| Formula | Symmetry | System | Functional | Remark | Result |
|---|---|---|---|---|---|
| AlFe₈ | I4/mmm, No. 139 | Pt at the Fe position (next to 1 Al and 13 Fe), 1 out of 24 | r²SCAN | - | substitution energy -0.82 eV |
| GaHRbSb(112̄0) | P3m1, No. 156 | film 8.7 angstroms in thickness | r2SCAN+D4 | - | ionization potential 4.23 eV |
| GaO₄V | Cmcm, No. 63 | Ti at the vanadium position, 1 out of 6 | r²SCAN | - | lattice constant a 5.578 Å; lattice constant b 8.228 Å; lattice constant c 6.029 Å; mean distance from the doped site to its 4 nearest neighbours 1.816 Å; change in volume per atom 0.663 % |
| CuGdGe(112̄0) | P6₃/mmc, No. 194 | film 4.2 angstroms in thickness | HSE | doubtful: it includes the strain energy of another functional's geometry | surface energy 1.38 J/m² |
| La2SnO5 | Pbam | (010) surface, 9.7 Å film | PBEsol+D3 | - | electron affinity 1.96 eV |
| BCu₂InS₄ | I4̄, No. 82 | - | PBE0 | - | theoretical widest gap near the Fermi level 3.204 eV; theoretical gap between filled and empty levels 3.204 eV |
| La2PbO5 | Pbam | - | evGW0@r2SCAN | - | theoretical band gap 1.95 eV |
| InIr₂Sc | Fm3̄m, No. 225 | Mg at the In position, 1 out of 8 | r²SCAN | - | density of states within about 0.4 eV of the Fermi level 0.154 states/eV per atom |
| B2 TiRu | Pm-3m | Er substituting for Ti, 1 in 16 | SOGGA | - | density of states within about 0.4 eV of the Fermi level 0.415 states/eV per atom; spin polarisation near the Fermi level -30.85 %; net spin moment of the cell 2.753 μB; largest spin moment on one atom 2.707 μB |
| Pb2SnSe2Te | P3m1 | - | LAK | - | theoretical widest gap near the Fermi level 0.778 eV; theoretical gap between filled and empty levels 0.778 eV |
| C₃Hf₂Mo₂ | P1̄, No. 2 | - | HSEsol | - | density of states within about 0.4 eV of the Fermi level 0.329 states/eV per atom |
| BiSb₃Se₈ | P1, No. 1 | - | rev-vdW-DF2 | - | energy of mixing from SbSe2 and BiSe2 in the C2/m structure 0.674 meV/atom |
| CaLa₅ | P4/mmm, No. 123 | - | HSE | - | density of states within about 0.4 eV of the Fermi level 1.249 states/eV per atom |
| BaFeTeO6 | P312 | neutral Te interstitial, 27-atom cell | r²SCAN | doubtful | net spin moment of the cell 14 μB; largest spin moment on one atom 3.946 μB |
| La2Cu2O5 | Pbam | Zr substituting for Cu, 1 in 8 | HSE | - | density of states within about 0.4 eV of the Fermi level 0.154 states/eV per atom |
| HgS₂Zn | - | thin film exposing the (112̄0) face, thickness t ≈ 8 Å (ordered-cell indices) | GGA-PBEsol | - | electron affinity 4.47 eV |